First-principles data

Within r2SCAN-L, CsKIn₂Pb₂ (P4mm) (remark: doubtful) is found to have a density of electronic states g(E) within roughly 0.4 eV on either side of the Fermi level of 0.212 states/eV per atom. Within DFT-HSE06, Os₄Ga (I4/m) is found to have a density of electronic states g(E) within roughly 0.4 eV on either side of the Fermi level of 0.677 states/eV per atom. Within BEEF-vdW, Ge substituting for Si (site 5 of 10) in SnSi5 (P3m1) (1 in 30) is found to have a density of electronic states g(E) within roughly 0.4 eV on either side of the Fermi level of 0.101 states/eV per atom. Within AM05, Sb substituting for Pd in pyrite-type palladium diselenide (1 in every 8 substituted) is found to have a density of electronic states g(E) within roughly 0.4 eV on either side of the Fermi level of 0.546 states/eV per atom. Sc substituting for Ti in TiIrSi (Pnma) (1 in every 8 substituted) was studied in DFT-r2SCAN, where its density of electronic states g(E) within roughly 0.4 eV on either side of the Fermi level equals 0.572 states/eV per atom. Within DFT-PBEsol, Ag substituting for Cu in ZrCuGe2 (P4/nmm) (1 in 8) is found to have a density of electronic states g(E) within roughly 0.4 eV on either side of the Fermi level of 0.388 states/eV per atom. Zr2CrZn (P4/mmm) was studied in BEEF-vdW, where its density of electronic states g(E) within roughly 0.4 eV on either side of the Fermi level equals 1.153 states/eV per atom. Within DFT-r2SCAN, Sr2CoMoO6 (I4/m) is found to have a density of electronic states g(E) within roughly 0.4 eV on either side of the Fermi level of 0.188 states/eV per atom and a max. atomic spin moment ms of 2.690 Bohr magnetons. Within N12, IrCo₆Ni₅ (Cmmm) is found to have a density of electronic states g(E) within roughly 0.4 eV on either side of the Fermi level of 1.306 states/eV per atom, a degree of spin polarisation around EF of -53.24 % and a max. atomic spin moment ms of 1.622 Bohr magnetons. A neutral Cu-on-Sn antisite in BaCuSn (P-6m2) (24-atom cell) was studied in DFT-PBEsol, where its density of electronic states g(E) within roughly 0.4 eV on either side of the Fermi level equals 0.647 states/eV per atom. Ca₂Ag₂AlGa₅ (Amm2) was studied in DFT-PBEsol, where its density of electronic states g(E) within roughly 0.4 eV on either side of the Fermi level equals 0.349 states/eV per atom and its ΔH_mix relative to CaAgGa₃ (I4mm) and CaAgAl₃ (I4mm) equals 16.74 meV atom⁻¹. Within DFT-HSE06, In substituting for Zn in Sc₂RuZn₂ (I4/mmm) (1 in every 10 substituted) is found to have a density of electronic states g(E) within roughly 0.4 eV on either side of the Fermi level of 0.303 states/eV per atom. A neutral Rh-on-P antisite (next to 3 Hf and 6 Rh) in HfRhP (P31m) (cell size N_atoms = 27) was studied in DFT-r2SCAN, where its density of electronic states g(E) within roughly 0.4 eV on either side of the Fermi level equals 0.526 states/eV per atom. Within SG4, a neutral La vacancy (14-fold site) in La₉Co₂Sn₃ (P3̄m1) (cell size N_atoms = 28) is found to have a density of electronic states g(E) within roughly 0.4 eV on either side of the Fermi level of 0.918 states/eV per atom. Within DFT (LDA), RhNiCu₄ (P4/mmm) is found to have a density of electronic states g(E) within roughly 0.4 eV on either side of the Fermi level of 0.909 states/eV per atom. A neutral Si interstitial in Mg15Si (P-6m2) (48-atom cell) was studied in DFT-PBEsol, where its density of electronic states g(E) within roughly 0.4 eV on either side of the Fermi level equals 0.406 states/eV per atom.